First-principles data

According to ωB97M-V/C-PCM//B3LYP-D4, attack by H<sub>2</sub>PO<sub>4</sub>⁻(aq) on the SiON model cluster Si(OSiH<sub>3</sub>)(NH<sub>2</sub>)<sub>2</sub>-NHSiH<sub>3</sub> with rupture of the Si–N bond (3 further explicit waters, etchant at 1 mol/L, associative path) (remark: this method missed its lab check) has a Gibbs energy of the product complex relative to the separated reactants (25 °C) of -20.0 kJ/mol.

At the LC-ωPBE-D3(BJ)/SMD//B3LYP-D4 level, H<sub>3</sub>O⁺-assisted Si–O bond cleavage by H<sub>3</sub>PO<sub>4</sub> in the low-k organosilicate cluster model Si(CH<sub>3</sub>)(OH)<sub>2</sub>-OSi(OH)<sub>3</sub> in aqueous solution (3 further explicit waters, etchant at 1 mol/L, its parts already together, associative path) (remark: this method missed its lab check) shows a Gibbs energy of the product complex relative to the separated reactants (25 °C) of 30.7 kJ/mol.

At the ωB97M-V/SMD//B3LYP-D4 level, the aqueous-phase reaction of OH⁻ with SiH<sub>2</sub>(SiH<sub>3</sub>)-SiH<sub>3</sub> (Si cluster model) that breaks the Si-Si bond (4 further explicit waters, etchant at 1 mol/L, associative path) (remark: this method missed its lab check) shows a Gibbs energy of the product complex relative to the separated reactants (25 °C) of -73.5 kJ/mol.

At the ωB97M-V/SMD//B3LYP-D4 level, the aqueous cleavage of the Si-Si bond of SiH2(NH2)-SiH3 (a cluster model of silicon-rich nitride) by HF (3 further explicit waters, etchant at 1 mol/L, associative path) (remark: this method missed its lab check) shows a Gibbs energy of the product complex relative to the separated reactants (25 °C) of -147.9 kJ/mol.

According to LC-ωPBE-D3(BJ)/SMD//B3LYP-D4, the aqueous scission of the Si-C bond in Si(OH)<sub>2</sub>F-CH<sub>2</sub>SiH<sub>3</sub>, modelling SiC or SiCO, by a pair of HF molecules (3 further explicit waters, etchant at 1 mol/L, its parts already together, associative path) (remark: this method missed its lab check) has a Gibbs energy of the product complex relative to the separated reactants (25 °C) of -68.9 kJ/mol.

At the r2SCAN-D4/SMD//B3LYP-D4 level, the aqueous cleavage of the Si-O bond of Si-OH at a corner of the cage Si4O6, whose other corners bear H (a cluster model of SiO2) by OH⁻ (3 further explicit waters, etchant at 1 mol/L, associative path) (remark: this method missed its lab check) shows a Gibbs energy of the product complex relative to the separated reactants (25 °C) of -36.8 kJ/mol.

According to PBE0-D3(BJ)/SMD//B3LYP-D4, the aqueous cleavage of the Si-N bond of SiCl(OH)2-NHSiH3 (a cluster model of nitride with leftover Cl) by two HF (3 further explicit waters, etchant at 1 mol/L, its parts already together, associative path) (remark: this method missed its lab check) has a Gibbs energy of the product complex relative to the separated reactants (25 °C) of -62.5 kJ/mol.

At the LC-ωPBE-D3(BJ)/SMD//B3LYP-D4 level, aqueous-phase scission of the aluminum–oxygen bond in AlCl2(H2O)-OAl(OH)2(H2O) (a molecular model for Al2O3) by the HF2⁻ ion (3 further explicit waters, etchant at 1 mol/L, a path on which the metal first binds the new group) (remark: this method missed its lab check; includes the metal's uptake of water; the metal may hold too few waters; forms with a further bridge, which can be much lower, were left out) shows a Gibbs energy of the product complex relative to the separated reactants (25 °C) of -54.9 kJ/mol.

At the ωB97M-V/SMD//B3LYP-D4 level, HF-induced Ti–O bond scission in Ti(OSiH<sub>3</sub>)<sub>2</sub>(OH)-OSiH<sub>3</sub> (a cluster representing titanium silicate) in water (3 further explicit waters, etchant at 1 mol/L, a path on which the metal first binds the new group) (remark: this method missed its lab check; includes the metal's uptake of water; the metal may hold too few waters; forms with a further bridge, which can be much lower, were left out) shows a Gibbs energy of the product complex relative to the separated reactants (25 °C) of -8.5 kJ/mol.

At the ωB97M-V/C-PCM//B3LYP-D4 level, the aqueous cleavage of the Si-Ge bond of Si(GeH3)F2-GeH3 (a cluster model of SiGe) by HF (3 further explicit waters, etchant at 1 mol/L, associative path) (remark: this method missed its lab check) shows a Gibbs energy of the product complex relative to the separated reactants (25 °C) of -76.3 kJ/mol.

According to ωB97M-V/C-PCM//B3LYP-D4, NH<sub>2</sub>O⁻-induced Si–Si bond breaking in water at a Si(OH)F-Si edge position of the H-passivated Si10 cage mimicking Si(100) (3 further explicit waters, etchant at 1 mol/L, associative path) (remark: this method missed its lab check) has a Gibbs energy of the product complex relative to the separated reactants (25 °C) of -114.0 kJ/mol.

According to PBE0-D3(BJ)/SMD//B3LYP-D4, water attack facilitated by H3PO4(aq) on the SiN_x model cluster SiF3-NHSi(OH)3 with rupture of the Si–N bond (3 further explicit waters, etchant at 1 mol/L, associative path) (remark: this method missed its lab check) has a Gibbs energy of the product complex relative to the separated reactants (25 °C) of -44.2 kJ/mol.